DFT results

Crystal  System  Theory  Remark  d_min(P_molecule–N_surface) [Å]  d_min(O_molecule–Ti_surface) [Å]  Maximum P-O bond elongation upon adsorption [%]  Total Bader charge of the adsorbed molecule [e]
bare TiN(100)  butylphosphonic acid adsorbed, 1.16 nm² cell  r2SCAN+rVV10  the adsorbed molecule has all but reacted  1.66  2.11  15  -0.02